First-principles data

formula & space group & case & method & computed E$_{g}$^dir [eV] \\
\hline
Ag1 O1 Rb1 & I4/mmm & -1.5% biaxial (001) strain at constant perpendicular cell length & PBEsol & 1.578 \\
Cs2ZrBr3I3 & R3m & +1% biaxial strain in the (0001) plane & TPSS & 2.213 \\